First-principles data

Crystal, System, Theory, Remark, "Hf 4f7/2 BE (vs. E_vac of the adsorbate-free surface, one-point calibration to experiment) [eV]"
"hydroxyl-terminated monoclinic HfO₂ (1̄11) (terminal OH: 2.3 nm⁻², bridging OH: 2.3 nm⁻², H₂O: 2.3 nm⁻²)", "surface Hf atom (bonded to 6 O, and to F of the adsorbate; 2.0 Å below the adsorbate-free surface's top heavy atom; one of 2 alike) beside intact adsorbed MoF6, coverage 0.76 per nm²", HSE06 ΔSCF on r²SCAN+rVV10 geometries, "its lab check passed, but had no case like this; its calibration, in a metal, may not carry over; a bond of the surface opens; less sure for a transition metal in a compound", 21.13